Relaxed structures from a DFT study of a Si vacancy near the interface of SiO2 on 4H-SiC(1-100)

They can include metastable forms and reference structures, such as a clean host or a free molecule. Learned potentials proposed many of the starting structures, and made any amorphous part.

A periodic cell (C80H4O69Si111, net moment 2 μB), relaxed in r2SCAN:
264
Lattice="12.3112 0 0 0 10.0772 0 -0.1149 0.7693 25.09" pbc="T T T"
Si 7.641 5.145 0.193
Si 4.55 5.258 0.18
C 7.781 7.05 0.218
C 1.516 7.166 0.248
C 4.631 7.172 0.162
H 3.103 10.024 0.206
Si 1.498 5.274 0.324
Si 10.765 5.12 0.356
C 10.762 7.014 0.377
Si 3.049 2.765 1.131
C 9.17 4.516 1.138
C 6.096 4.554 1.064
Si 3.085 7.747 1.141
Si 6.185 7.753 1.071
Si -0.001 2.628 1.177
Si 6.122 2.671 1.164
C 0.004 4.513 1.183
C 3.055 4.66 1.193
Si 9.234 7.732 1.214
Si 12.304 7.738 1.189
C 3.085 9.615 1.226
C 6.205 9.635 1.208
C 9.216 9.626 1.217
C 12.256 9.617 1.218
Si 9.204 2.672 1.251
C 1.55 2.071 2.039
C 4.573 2.088 2.024
Si 1.53 0.178 2.05
Si 4.633 0.189 2.067
Si 10.741 0.159 2.134
C 7.658 2.06 2.1
C 10.759 2.051 2.099
Si 7.707 0.167 2.153
Si 6.13 5.195 2.886
Si 9.194 5.182 2.927
C 0.001 7.072 2.942
C 3.083 7.128 2.93
C 6.166 7.095 2.862
Si 3.065 5.239 2.956
Si 12.295 5.172 2.956
C 9.225 7.08 2.962
Si 1.531 2.694 3.822
Si 4.588 2.702 3.814
C 1.528 4.582 3.847
C 4.602 4.595 3.821
C 7.662 4.559 3.814
C 10.734 4.55 3.827
Si 1.537 7.734 3.823
Si 4.631 7.747 3.802
Si 7.673 7.711 3.821
Si 10.779 7.695 3.833
C 1.541 9.622 3.824
Si 7.676 2.664 3.862
Si 10.747 2.656 3.866
C 4.648 9.634 3.862
C 7.716 9.594 3.929
C 10.779 9.576 3.891
Si 0.012 0.166 4.72
Si 3.078 0.179 4.713
C -0.008 2.063 4.72
C 3.059 2.075 4.71
C 6.124 2.075 4.711
Si 6.187 0.193 4.785
C 9.213 1.997 4.77
Si 9.288 10.121 4.914
Si 1.512 5.228 5.614
Si 4.604 5.233 5.597
Si 7.651 5.192 5.592
Si 10.73 5.181 5.603
C 1.527 7.119 5.606
C 4.626 7.149 5.595
C 7.645 7.079 5.581
C 10.771 7.072 5.596
Si 9.204 7.748 6.369
Si 9.179 2.619 6.526
Si -0.025 2.716 6.484
Si 3.039 2.715 6.475
Si 6.108 2.678 6.48
C 9.178 4.542 6.492
C 3.055 4.607 6.498
C 6.121 4.568 6.482
C 12.275 4.597 6.498
Si -0.02 7.734 6.492
Si 3.068 7.75 6.486
Si 6.166 7.789 6.503
C 0.006 9.621 6.484
C 3.065 9.635 6.488
C 6.248 9.726 6.623
Si 10.782 0.249 7.307
C 4.566 2.088 7.343
C 7.588 1.892 7.403
C 1.496 2.087 7.362
C 10.767 2.124 7.408
Si 1.519 10.27 7.376
Si 4.587 10.28 7.38
C 7.309 0.343 7.565
Si 6.107 5.237 8.233
Si 9.188 5.254 8.235
C 6.123 7.128 8.242
C 9.192 7.186 8.195
Si 3.041 5.241 8.283
Si 12.252 5.244 8.276
C 3.048 7.134 8.271
C 12.266 7.135 8.276
C 7.604 9.749 8.957
Si 1.472 2.719 9.127
Si 4.571 2.732 9.087
Si 7.633 2.71 9.123
C 1.476 4.608 9.15
C 7.643 4.608 9.078
Si 1.499 7.762 9.15
Si 4.603 7.752 9.143
Si 7.651 7.824 9.072
Si 10.71 7.781 9.135
C 4.564 9.635 9.133
C 10.713 9.667 9.095
Si 10.741 2.754 9.182
C 4.591 4.618 9.171
C 10.708 4.646 9.198
C 1.481 9.649 9.153
C 3.032 2.071 9.921
Si 9.169 10.325 9.946
C 6.079 2.104 9.972
C 9.181 2.122 10.004
Si 3.033 10.251 10.014
Si 6.092 10.305 9.973
Si 12.254 10.301 10.047
C -0.036 2.126 10.104
Si 7.63 5.275 10.818
Si 1.466 5.261 10.917
C 4.645 7.14 10.927
C 1.501 7.151 10.929
C 7.665 7.194 10.872
Si 4.629 5.249 10.982
Si 10.699 5.297 11.002
C 10.692 7.19 10.951
Si 3.014 2.728 11.615
Si 6.045 2.714 11.716
C 3.015 4.615 11.746
C 6.12 9.707 11.738
Si 9.189 2.723 11.777
C 6.194 4.59 11.849
C 9.101 4.605 11.759
Si 3.091 7.725 11.776
Si 6.162 7.836 11.801
Si 12.255 7.793 11.787
Si 9.156 7.861 11.821
C 3.05 9.596 11.796
C 9.182 9.733 11.755
Si -0.039 2.783 11.922
C 12.241 4.68 11.92
C -0.05 9.656 11.85
C 1.586 2.078 12.648
C 4.495 2.121 12.594
C 7.587 2.151 12.616
Si 4.575 10.306 12.642
Si 7.631 10.362 12.636
C 10.707 2.116 12.702
Si 1.538 10.25 12.678
Si 10.726 10.319 12.745
O 8.684 4.979 13.136
O 3.267 6.954 13.231
O 12.2 7.135 13.291
O 6.385 7.518 13.427
Si 7.142 4.482 13.512
Si 2.968 5.364 13.452
O 8.969 7.601 13.456
Si 0.052 5.54 13.606
H 10.635 2.492 13.732
O 7.298 2.867 13.873
O 2.095 2.548 13.951
H 4.629 9.839 14.044
Si 3.74 2.799 14.128
O 1.536 5.284 14.186
O 1.69 9.742 14.21
O 7.612 9.749 14.151
O 3.978 4.428 14.329
Si 7.656 8.119 14.301
O 10.78 9.835 14.316
O 11.361 5.122 14.8
O 6.633 5.151 14.856
O 4.176 2.095 15.488
O 2.766 7.762 15.734
Si 1.732 9.02 15.654
Si 11.161 9.435 15.849
O 7.645 7.84 15.897
O 0.205 8.537 15.932
Si 11.317 4.716 16.366
Si 6.09 5.185 16.375
O 5.057 6.437 16.441
O 10.994 3.132 16.458
O 9.938 8.704 16.581
O 11.504 0.653 16.734
O 2.251 10.114 16.747
Si 3.967 7.551 16.82
Si 4.177 2.861 16.916
O 5.469 3.805 16.948
O 2.939 3.89 17.08
O 0.433 4.961 17.134
O 10.106 5.49 17.084
O 4.601 9.053 17.08
Si 8.489 8.374 17.218
O 7.399 5.293 17.267
Si 11.684 2.053 17.448
O 0.922 2.45 17.692
Si 3.562 10.17 17.716
Si 1.518 3.954 17.827
O 4.143 1.595 17.933
O 7.767 9.661 17.946
Si 8.779 5.558 18.01
O 3.243 7.121 18.21
O 8.652 7.171 18.329
O 11.03 2.122 18.917
O 8.881 4.384 19.146
O 3.172 9.607 19.188
O 1.805 4.35 19.366
Si 8.015 10.211 19.489
Si 3.327 8.027 19.555
O 9.585 9.786 19.619
O 7.891 1.795 19.772
O 4.811 7.786 20.143
Si 8.558 3.259 20.307
O 11.69 8.158 20.362
Si 11.28 2.16 20.52
O 2.082 7.612 20.471
O 7.01 9.32 20.459
Si 10.665 9.375 20.749
Si 1.209 4.34 20.869
O 11.527 0.645 21.049
O 0.205 3.078 20.996
O 9.909 2.806 21.083
O 0.392 5.736 21.07
Si 0.612 7.344 21.079
Si 6.11 8.072 21.06
O 6.933 6.677 21.234
O 7.779 4.181 21.432
O 2.44 4.137 21.942
O 9.67 8.979 21.953
Si 7.8 5.647 22.159
O 9.242 6.423 22.344
O 5.502 8.347 22.526
O 0.632 7.893 22.587
Si 9.38 7.885 23.073
O 2.954 8.958 23.127
Si 2.754 4.492 23.492
Si 4.493 8.915 23.628
O 7.318 5.463 23.713
Si 1.425 8.779 23.659
O 0.785 10.292 23.707
O 4.106 5.403 23.757
O 4.987 10.476 23.785
O 10.506 0.84 23.918
O 7.666 0.867 23.893
O 1.469 5.405 23.913
O 8.006 8.226 23.915
H 10.703 5.473 24.036
O 10.66 8.106 24.05
Si 11.995 1.016 24.589
Si 6.198 1.094 24.598
Si 9.087 1.178 24.636
O 2.875 3.246 24.571
O -0.087 2.636 24.785
O 5.987 2.705 24.776
O 9.095 2.801 24.84

A periodic cell (C80H4O69Si111, charge -1, net moment 3 μB), relaxed in r2SCAN:
264
Lattice="12.3112 0 0 0 10.0772 0 -0.1149 0.7693 25.09" pbc="T T T"
Si 7.629 5.169 0.201
Si 4.534 5.281 0.188
C 7.766 7.075 0.217
C 4.611 7.197 0.166
H 3.065 10.044 0.216
Si 1.483 5.296 0.332
C 1.495 7.188 0.256
Si 10.754 5.147 0.367
C 10.748 7.041 0.385
Si 3.034 2.784 1.141
C 9.158 4.545 1.139
C 6.08 4.58 1.062
Si 6.168 7.777 1.072
Si 6.103 2.695 1.159
Si 9.188 2.7 1.247
Si 12.295 2.653 1.183
C 12.304 4.54 1.189
C 3.04 4.68 1.196
Si 3.064 7.768 1.153
Si 9.219 7.763 1.214
Si 12.284 7.765 1.206
C 3.057 9.635 1.237
C 12.232 9.644 1.227
C 6.173 9.66 1.18
C 9.196 9.658 1.2
C 1.532 2.092 2.045
C 4.558 2.107 2.023
Si 1.504 0.2 2.07
Si 4.612 0.211 2.067
Si 7.669 0.199 2.113
Si 10.714 0.194 2.138
C 7.637 2.093 2.085
C 10.743 2.087 2.095
Si 6.117 5.219 2.892
Si 9.183 5.214 2.933
C 3.062 7.144 2.935
C 6.154 7.12 2.864
Si 12.283 5.204 2.968
Si 3.054 5.253 2.965
C 9.213 7.112 2.959
C 12.287 7.108 2.96
Si 1.516 2.71 3.833
Si 4.588 2.709 3.832
C 4.592 4.603 3.817
C 7.649 4.595 3.811
C 10.728 4.593 3.83
Si 7.669 7.741 3.825
Si 1.518 7.753 3.842
Si 4.614 7.761 3.805
C 1.504 9.64 3.845
Si 7.655 2.705 3.863
Si 10.729 2.701 3.872
C 1.516 4.601 3.852
Si 10.746 7.741 3.858
C 4.627 9.647 3.858
C 7.673 9.624 3.855
C 10.713 9.628 3.905
Si 3.062 0.19 4.72
Si 12.273 0.19 4.743
C 3.048 2.083 4.706
C 6.123 2.082 4.718
C 9.192 2.079 4.749
C 12.283 2.085 4.718
Si 6.179 0.202 4.774
Si 9.158 0.196 4.798
Si 1.508 5.227 5.63
Si 4.598 5.233 5.596
Si 7.662 5.23 5.597
Si 10.731 5.229 5.611
C 1.515 7.127 5.621
C 4.605 7.138 5.583
C 7.672 7.117 5.588
C 10.747 7.127 5.62
Si 3.063 2.703 6.477
Si 6.244 2.735 6.53
Si 12.256 2.704 6.492
C 3.058 4.598 6.499
C 6.123 4.629 6.467
C 9.204 4.631 6.487
C 12.267 4.598 6.502
Si 6.155 7.741 6.487
Si 9.194 7.737 6.503
Si 3.068 7.75 6.49
Si 12.277 7.75 6.511
C 3.081 9.636 6.49
C 12.251 9.636 6.51
Si 9.079 2.733 6.572
C 6.315 9.643 6.587
C 9.039 9.64 6.605
C 4.611 2.08 7.318
C 1.497 2.086 7.355
C 10.731 2.089 7.392
C 7.68 9.828 7.374
Si 1.507 10.272 7.379
Si 4.657 10.275 7.368
Si 10.689 10.281 7.41
Si 6.126 5.23 8.23
C 6.14 7.115 8.247
Si 3.06 5.223 8.283
Si 9.209 5.235 8.259
Si 12.261 5.226 8.283
C -0.035 7.12 8.292
C 3.064 7.118 8.273
C 9.22 7.121 8.271
Si 7.67 2.728 8.945
C 7.679 9.637 8.932
Si 1.489 2.7 9.122
Si 4.612 2.702 9.061
C 7.658 4.626 9.083
Si 4.625 7.736 9.137
Si 7.677 7.739 9.126
C 4.596 9.615 9.116
Si 10.739 2.71 9.171
C 1.491 4.591 9.15
C 4.612 4.593 9.163
C 10.728 4.605 9.208
Si 1.516 7.746 9.152
Si 10.733 7.752 9.18
C 1.503 9.632 9.154
C 10.761 9.636 9.171
C 3.059 2.051 9.902
C 6.132 2.068 9.917
Si 6.156 10.275 9.905
C 9.181 2.078 9.985
Si 3.066 10.234 9.995
Si 9.197 10.285 9.964
C -0.014 2.102 10.103
Si -0.024 10.278 10.073
Si 7.652 5.234 10.822
Si 1.486 5.237 10.914
C 1.522 7.128 10.932
C 4.667 7.114 10.924
C 7.685 7.14 10.922
Si 4.654 5.219 10.969
Si 10.719 5.258 11.009
C 10.717 7.152 10.99
Si 3.043 2.701 11.595
Si 6.089 2.674 11.66
Si 9.199 2.684 11.748
C 3.038 4.589 11.74
C 6.166 9.679 11.69
C 6.213 4.549 11.838
C 9.123 4.564 11.759
Si 3.116 7.698 11.77
Si -0.027 7.766 11.804
Si 6.182 7.809 11.802
Si 9.174 7.822 11.85
C 3.081 9.57 11.782
C 9.207 9.694 11.777
Si -0.016 2.755 11.916
C -0.044 4.652 11.927
C -0.016 9.628 11.873
C 1.617 2.051 12.637
C 4.53 2.094 12.565
C 7.607 2.118 12.604
Si 4.618 10.283 12.598
Si 7.653 10.334 12.624
C 10.726 2.089 12.692
Si 1.575 10.226 12.673
Si 10.75 10.296 12.749
O 8.702 4.936 13.137
O 3.283 6.926 13.23
O 12.248 7.11 13.312
Si 2.994 5.332 13.443
O 6.379 7.514 13.441
Si 7.156 4.438 13.496
O 8.975 7.575 13.49
Si 0.086 5.51 13.607
H 10.641 2.475 13.718
O 2.135 2.517 13.94
O 7.312 2.827 13.866
H 4.69 9.815 13.999
Si 3.782 2.769 14.101
O 7.612 9.737 14.15
O 1.567 5.244 14.194
O 1.73 9.721 14.21
O 4.009 4.399 14.32
Si 7.654 8.11 14.306
O 10.796 9.824 14.331
O 6.644 5.121 14.838
O 11.389 5.107 14.807
O 4.209 2.075 15.475
Si 1.752 9.003 15.65
O 2.779 7.739 15.743
O 7.644 7.84 15.908
O 0.223 8.531 15.943
Si 11.175 9.424 15.858
Si 11.34 4.705 16.369
Si 6.111 5.163 16.356
O 5.076 6.414 16.443
O 11.012 3.122 16.466
O 9.95 8.698 16.598
O 2.272 10.099 16.743
O 11.516 0.64 16.754
Si 3.985 7.528 16.82
Si 4.2 2.842 16.899
O 5.489 3.79 16.949
O 2.958 3.863 17.084
O 0.456 4.946 17.141
O 10.136 5.483 17.101
O 4.621 9.03 17.08
O 7.429 5.275 17.24
Si 8.495 8.37 17.221
Si 11.697 2.043 17.457
O 0.935 2.435 17.711
Si 3.584 10.154 17.706
Si 1.539 3.937 17.833
O 4.171 1.577 17.921
Si 8.794 5.551 18.004
O 7.772 9.655 17.958
O 3.262 7.105 18.216
O 8.656 7.161 18.33
O 11.035 2.125 18.923
O 8.883 4.382 19.148
O 3.189 9.6 19.181
O 1.823 4.343 19.372
Si 8.018 10.213 19.497
Si 3.338 8.022 19.553
O 9.59 9.796 19.624
O 7.893 1.798 19.781
O 4.819 7.784 20.146
Si 8.56 3.264 20.315
O 11.696 8.168 20.356
Si 11.285 2.167 20.525
O 2.087 7.618 20.468
O 7.011 9.326 20.47
Si 10.671 9.383 20.752
Si 1.215 4.348 20.871
O 0.207 3.089 20.998
O 11.535 0.651 21.052
O 9.912 2.809 21.088
O 0.397 5.746 21.059
Si 0.616 7.355 21.079
Si 6.109 8.078 21.074
O 6.935 6.686 21.243
O 7.786 4.192 21.437
O 2.437 4.153 21.951
O 9.674 8.986 21.951
Si 7.804 5.659 22.17
O 9.245 6.438 22.348
O 5.484 8.352 22.532
O 0.626 7.909 22.583
Si 9.379 7.9 23.081
O 2.935 8.975 23.129
Si 2.742 4.515 23.505
Si 4.474 8.934 23.632
O 7.317 5.478 23.718
Si 1.407 8.797 23.669
O 0.764 10.308 23.712
O 4.094 5.426 23.761
O 4.969 10.499 23.753
O 7.647 0.901 23.88
O 10.493 0.87 23.91
O 1.457 5.431 23.915
O 8 8.244 23.91
H 10.698 5.505 24.044
O 10.658 8.13 24.054
Si 11.978 1.04 24.597
Si 6.172 1.122 24.58
Si 9.071 1.21 24.627
O 2.857 3.267 24.576
O -0.096 2.659 24.786
O 5.961 2.732 24.762
O 9.083 2.832 24.83

A periodic cell (C80H4O69Si111, charge +2), relaxed in HSE06:
264
Lattice="12.3112 0 0 0 10.0772 0 -0.1149 0.7693 25.09" pbc="T T T"
Si 7.612 5.161 0.19
Si 4.514 5.271 0.183
C 7.752 7.068 0.215
C 4.594 7.184 0.17
H 3.014 10.018 0.194
Si 1.466 5.284 0.329
C 1.47 7.173 0.262
Si 10.735 5.14 0.369
C 10.724 7.032 0.39
Si 3.013 2.779 1.13
C 6.065 4.57 1.07
Si 3.039 7.749 1.132
Si 6.152 7.76 1.058
Si 12.28 2.644 1.175
Si 6.084 2.689 1.159
C 9.136 4.537 1.153
C 12.286 4.53 1.198
C 3.025 4.668 1.204
Si 9.196 7.75 1.218
Si 12.261 7.753 1.202
C 3.019 9.619 1.218
C 6.15 9.646 1.198
C 9.162 9.648 1.236
C 12.201 9.632 1.238
Si 9.172 2.694 1.252
Si 4.571 0.195 2.021
C 1.516 2.08 2.044
C 4.54 2.089 2.027
Si 1.473 0.188 2.051
Si 7.635 0.19 2.126
Si 10.691 0.186 2.139
C 7.617 2.081 2.102
C 10.728 2.079 2.099
Si 6.103 5.206 2.877
Si 9.172 5.207 2.925
C 3.034 7.125 2.929
C 6.137 7.107 2.869
Si 3.033 5.237 2.955
Si 12.271 5.2 2.959
C 9.19 7.104 2.975
C 12.261 7.101 2.97
Si 1.501 2.703 3.814
Si 4.554 2.692 3.805
Si 7.649 2.703 3.844
Si 10.74 2.712 3.843
C 4.585 4.581 3.818
C 7.632 4.592 3.824
C 10.717 4.598 3.838
Si 1.493 7.739 3.828
Si 4.582 7.724 3.768
Si 7.649 7.721 3.816
C 1.466 9.627 3.832
C 4.553 9.613 3.816
C 1.503 4.59 3.854
Si 10.723 7.735 3.859
C 7.63 9.608 3.928
C 10.681 9.626 3.923
Si 3.006 0.174 4.685
Si 6.054 0.166 4.683
Si 12.255 0.19 4.731
C 6.111 2.039 4.722
C 3.033 2.066 4.702
C 9.194 2.094 4.731
C 12.274 2.084 4.721
Si 9.152 0.221 4.802
Si 1.503 5.22 5.616
Si 4.596 5.172 5.589
Si 7.665 5.205 5.598
Si 10.728 5.232 5.61
C 1.495 7.113 5.613
C 4.578 7.096 5.566
C 7.655 7.142 5.611
C 10.709 7.146 5.642
Si 6.092 7.647 6.448
Si 6.168 2.613 6.484
Si -0.016 2.72 6.481
Si 3.048 2.692 6.46
Si 9.245 2.684 6.495
C 6.153 4.529 6.484
C 3.059 4.582 6.499
C 9.198 4.578 6.501
C 12.268 4.607 6.504
Si 3.034 7.719 6.481
Si 12.269 7.74 6.514
Si 9.18 7.78 6.543
C 3.023 9.608 6.455
C 12.258 9.631 6.502
C 9.05 9.742 6.662
C 4.616 2.037 7.314
Si 4.542 10.238 7.303
Si 10.787 0.229 7.442
C 7.778 1.837 7.416
C 1.512 2.079 7.355
C 10.784 2.104 7.409
Si 1.497 10.267 7.378
C 8.089 0.34 7.602
Si 6.143 5.209 8.23
C 6.162 7.146 8.219
Si -0.033 5.235 8.287
Si 3.063 5.222 8.281
Si 9.232 5.227 8.269
C -0.022 7.126 8.292
C 3.074 7.117 8.262
C 9.238 7.119 8.273
C 7.749 9.749 8.902
C 4.654 9.612 9.049
Si 1.507 2.707 9.125
Si 4.611 2.711 9.071
Si 7.696 2.694 9.145
C 1.505 4.594 9.146
C 4.626 4.602 9.148
C 7.678 4.584 9.074
Si 4.632 7.729 9.13
Si 7.719 7.793 9.09
C 1.528 9.634 9.143
Si 10.786 2.74 9.197
C 10.748 4.622 9.217
Si 1.53 7.746 9.157
Si 10.76 7.751 9.195
C 10.792 9.647 9.18
C 3.079 2.054 9.893
C 6.128 2.099 9.939
Si 6.18 10.316 9.899
C 9.235 2.105 10.033
Si 3.092 10.24 9.977
Si 9.292 10.322 10.045
C 0.012 2.107 10.106
Si 0.019 10.283 10.098
Si 7.669 5.255 10.823
Si 1.501 5.245 10.92
C 1.54 7.136 10.926
C 4.69 7.125 10.898
C 7.704 7.18 10.87
Si 4.667 5.232 10.971
Si 10.742 5.275 11.029
C 10.735 7.167 10.989
Si 3.063 2.713 11.598
Si 6.09 2.703 11.702
C 3.057 4.599 11.723
C 3.118 9.58 11.747
C 6.195 9.703 11.654
Si 9.24 2.716 11.808
C 6.231 4.576 11.827
C 9.136 4.594 11.776
Si 3.138 7.705 11.758
Si -0.004 7.773 11.813
Si 6.202 7.832 11.783
Si 9.193 7.84 11.848
C 9.239 9.716 11.798
Si 0.016 2.767 11.929
C -0.024 4.661 11.925
C 0.014 9.638 11.878
C 1.646 2.06 12.639
C 4.543 2.106 12.563
C 7.626 2.147 12.612
Si 4.643 10.298 12.583
Si 7.67 10.358 12.628
C 10.763 2.105 12.714
Si 1.613 10.231 12.678
Si 10.793 10.31 12.787
O 8.703 4.971 13.121
O 3.32 6.932 13.2
O -0.058 7.11 13.303
Si 3.016 5.346 13.438
O 6.402 7.536 13.401
Si 7.165 4.471 13.509
O 8.973 7.59 13.464
Si 0.101 5.518 13.627
H 10.707 2.484 13.744
O 7.32 2.855 13.844
O 2.153 2.537 13.912
H 4.735 9.81 13.971
Si 3.792 2.784 14.115
O 7.609 9.748 14.129
O 1.592 5.263 14.171
O 1.797 9.702 14.187
O 4.03 4.408 14.291
Si 7.662 8.124 14.305
O 10.823 9.829 14.34
O 6.623 5.148 14.824
O 11.412 5.096 14.808
O 4.229 2.087 15.469
O 2.811 7.737 15.736
Si 1.792 9.004 15.653
O 7.663 7.859 15.891
O 0.256 8.547 15.914
Si 11.2 9.423 15.881
Si 11.366 4.69 16.382
Si 6.123 5.169 16.367
O 11.04 3.108 16.452
O 5.09 6.412 16.459
O 9.966 8.688 16.582
O 2.312 10.106 16.725
O 11.529 0.635 16.764
Si 3.999 7.526 16.838
Si 4.229 2.836 16.913
O 5.513 3.788 16.936
O 2.98 3.842 17.091
O 0.488 4.929 17.128
O 10.165 5.463 17.11
O 4.64 9.021 17.086
O 7.471 5.268 17.191
Si 8.513 8.37 17.223
Si 11.712 2.04 17.466
O 0.949 2.425 17.71
Si 3.612 10.149 17.709
Si 1.558 3.92 17.838
O 4.215 1.563 17.912
Si 8.813 5.54 17.996
O 7.787 9.649 17.953
O 3.26 7.111 18.22
O 8.669 7.149 18.308
O 11.043 2.126 18.923
O 8.862 4.382 19.143
O 3.195 9.604 19.175
O 1.826 4.327 19.375
Si 8.005 10.215 19.495
Si 3.327 8.03 19.556
O 9.57 9.791 19.645
O 7.878 1.797 19.777
O 4.797 7.781 20.168
Si 8.544 3.262 20.305
O 11.682 8.176 20.372
Si 11.272 2.172 20.525
O 2.07 7.647 20.467
O 6.993 9.327 20.461
Si 10.657 9.388 20.763
Si 1.204 4.342 20.863
O 0.189 3.095 21.006
O 11.509 0.661 21.069
O 9.897 2.814 21.077
O 0.405 5.747 21.05
Si 0.606 7.356 21.068
Si 6.095 8.086 21.068
O 6.92 6.699 21.268
O 7.773 4.193 21.434
O 2.421 4.142 21.956
O 9.673 8.981 21.976
Si 7.783 5.651 22.165
O 9.22 6.426 22.385
O 5.48 8.377 22.537
O 0.616 7.884 22.589
Si 9.364 7.892 23.086
O 2.914 8.975 23.158
Si 2.727 4.498 23.496
Si 4.456 8.933 23.621
O 7.296 5.465 23.726
Si 1.381 8.783 23.659
O 0.735 10.289 23.735
O 4.075 5.409 23.776
O 4.936 10.496 23.792
O 10.459 0.85 23.948
O 7.623 0.886 23.906
O 1.444 5.404 23.934
O 7.997 8.246 23.946
H 10.67 5.485 24.053
O 10.634 8.108 24.08
Si 11.95 1.026 24.598
Si 6.151 1.114 24.583
Si 9.039 1.2 24.642
O 2.849 3.256 24.585
O 12.191 2.641 24.799
O 5.948 2.72 24.782
O 9.053 2.818 24.852
